First-principles data

Formula, Case, Theory, Remark, Result
gaseous Mo(O)Me, name: methyloxomolybdenum, B2GP-PLYP-D3(BJ)//ωB97X-D3(BJ), not checked against measurements, vertical IP 7.63 eV; IP_ad 7.43 eV
gaseous BHEt, name: ethylhydridoboron, PBE0-D3(BJ)//ωB97X-D3(BJ), not checked against measurements, vertical IP 7.96 eV
gaseous CrOF, name: fluorooxochromium, CCSD(T)//ωB97X-D3(BJ), not checked against measurements, vertical IP 9.58 eV; vertical electron affinity EA_v 1.17 eV; adiabatic electron affinity EA_ad 1.44 eV
gaseous Mo(dmae), name: (2-dimethylaminoethoxo)molybdenum, ωB97M-V//ωB97X-D3(BJ), not checked against measurements, vertical IP 5.64 eV; IP_ad 5.29 eV; vertical electron affinity EA_v 0.24 eV
gaseous AsH2(CF3), name: (trifluoromethyl)arsine, r2SCAN-D4//ωB97X-D3(BJ), this method's mean absolute error is over its lab check's limit, vertical IP 10.69 eV
gaseous Zn(iBu), name: isobutylzinc, B2GP-PLYP-D3(BJ)//ωB97X-D3(BJ), not checked against measurements, vertical IP 6.85 eV; IP_ad 6.69 eV; vertical electron affinity EA_v 0.62 eV; adiabatic electron affinity EA_ad 0.73 eV; anion vertical detachment energy 0.82 eV
gaseous C3F3, name: trifluoropropargyl radical, PBE0-D3(BJ)//ωB97X-D3(BJ), not checked against measurements, vertical IP 9.31 eV; vertical electron affinity EA_v 0.99 eV; anion vertical detachment energy 2.82 eV
gaseous ZnS, name: zinc monosulfide, ωB97M-V//ωB97X-D3(BJ), not checked against measurements, vertical IP 8.57 eV; IP_ad 8.52 eV; vertical electron affinity EA_v 2.31 eV; anion vertical detachment energy 2.39 eV
gaseous TeH(tBu), name: (tert-butyl)hydridotellurium, PBE0-D3(BJ)//ωB97X-D3(BJ), not checked against measurements, vertical IP 7.97 eV; IP_ad 7.90 eV; adiabatic electron affinity (optimised anion fragmented but still loosely held together) 0.32 eV; anion VDE (anion is a weakly bound complex of fragments) 2.07 eV
gaseous Ir(PF3)4, name: tetrakis(trifluorophosphine)iridium, r2SCAN-D4//ωB97X-D3(BJ), not checked against measurements, vertical IP 8.04 eV; IP_ad 7.06 eV; vertical electron affinity EA_v 2.71 eV; adiabatic electron affinity EA_ad 3.88 eV; anion vertical detachment energy 4.70 eV
gaseous Ru(MeCp), name: (methylcyclopentadienyl)ruthenium, ωB97M-V//ωB97X-D3(BJ), -, vertical IP 5.58 eV
gaseous GeCl3I, name: trichloroiodogermane, r2SCAN-D4//ωB97X-D3(BJ), this method's mean absolute error is over its lab check's limit, vertical IP 10.03 eV